Formula & Symmetry & System & Theory & Result \\
\hline
CaPtPb₂O₆ & Cmmm & +4.5% uniaxial strain along [100], other dimensions held & MS-B86bl & energy relative to the unstrained cell 16.56 meV/atom; uniaxial stress, positive in tension 8.098 GPa \\
Sn₃MgO₄ & Amm2 & +1.5% shear strain between [010] and [100] & optB88-vdW & energy relative to the unstrained cell 1.027 meV/atom; shear stress 1.217 GPa \\
InAlPAs & R3m & -1% biaxial strain in the (0001) plane & PBEsol & energy relative to the unstrained cell 2.297 meV/atom; mean in-plane stress, positive in tension -1.525 GPa \\
YVO₄ & I4₁/amd & -1.5% biaxial strain in the (001) plane & CHGNet 0.3.0 (machine-learned potential) & energy relative to the unstrained cell 3.845 meV/atom; mean in-plane stress, positive in tension -3.121 GPa \\